Computed values

We ran PBEsol on lead zirconate (#99) and found that its density is 7.977 g/cm³, its mean distance to the nearest neighbour is 2.134 Å, its lattice constant a is 4.117 Å, its lattice constant c is 4.254 Å and its mean distance from Zr to its 6 nearest neighbours is 2.099 Å. As measured, PbZrO3 (Pbam) has a density of 8.3 g/cm³.